transition-state theory on HSE06-D3(BJ)//r2SCAN+rVV10 run on a-SiO2 surface with OH coverage of 4.1 nm⁻², etch step (*O)2SiF2 + HF(g) + iPrOH(g) → (*O)SiF3 + *OH + CH3(CH(CH3)(OH))(g) (HF breaking the Si-O back bond, with iPrOH as the proton's relay; once the site has reacted with 1 HF), cleavage of the 1.61 Å bond of the Si initially coordinated by F at 1.57 and 1.58 Å and O at 1.60 and 1.61 Å, cell area 1.45 nm² (remark: r2SCAN+rVV10 missed its lab check on barriers; one patch of a glass that a learned potential made; one site of one small amorphous model; the products lie above the transition state; the surface is metastable, as it has a lower form) finished: log10 of the rate constant of crossing the barrier in s⁻¹ (from the adsorbed state, 25 °C) = 3.8, log10 of the rate constant of crossing the barrier in s⁻¹ (from the adsorbed state, 250 °C) = 7.8, log10 of the rate constant of crossing the barrier in s⁻¹ (from the adsorbed state, 600 °C) = 9.9
transition-state theory on ωB97M-V//r2SCAN+rVV10 run on biaxially strained H-covered Si(001)-(2×1), ε = −3.0%, reaction H* + H* → H2(g) (recombinative desorption) with one atom from each of two neighbouring top atoms that aren't dimerised (SiH-H and SiH-H), cell cross-section 2.22 nm² parallel to the surface (remark: r2SCAN+rVV10 missed its lab check on barriers; a lower path may exist) finished: log10 of the rate constant of crossing the barrier in s⁻¹ (400 °C) = -8.0, log10 of the rate constant of crossing the barrier in s⁻¹ (600 °C) = -3.0, log10 of the rate constant of crossing the barrier in s⁻¹ (800 °C) = 0.1, log10 of the rate constant of crossing the barrier in s⁻¹ (1000 °C) = 2.2
transition-state theory on r2SCAN+rVV10 run on H-terminated Si0.5Ge0.5(001)-(2×1) at the in-plane lattice parameter of Si (−2.0% strain), reaction H* + H* → H2(g) (recombinative desorption) at the two atoms of one dimer (Si-H and Ge-H), cell cross-section 2.36 nm² parallel to the surface (remark: this method missed its lab check on barriers; a higher saddle may lie on the way; one random arrangement of the alloy; other bonds change too; the surface rearranged as it relaxed) finished: log10 of the rate constant of crossing the barrier in s⁻¹ (400 °C) = -2.7, log10 of the rate constant of crossing the barrier in s⁻¹ (600 °C) = 1.0, log10 of the rate constant of crossing the barrier in s⁻¹ (800 °C) = 3.4, log10 of the rate constant of crossing the barrier in s⁻¹ (1000 °C) = 5.0